Simulation summary

[r2SCAN+SOC] ScBiSe(110) surface (space group P4/nmm, no. 129), 5.4 Å film (remark: doubtful: it includes the strain energy of another functional's geometry): surface formation energy = 0.40 J m-2
[HSE12s] Zr2N2O(010) surface (space group C2/m, no. 12), 6.4 Å film: EA = 2.65 eV
[PBEsol] MnFe4Ni5(101) surface (space group P4/m, no. 83), 8.9 Å film: surface formation energy = 2.98 J m-2
[LDA] MgScNi, (001)-oriented slab, about 8 Å thick (on the ordered crystal's own axes), with In for the outermost Mg: electron work function = 4.00 eV